Calculated properties

When Cs$_{3}$BiS$_{3}$ (P2$_{1}$3, no. 198) is calculated with r2SCAN, the density is 4.18 g/cm³, the energy above competing phases is -82 meV/atom and the cohesive energy is 3.03 eV/atom.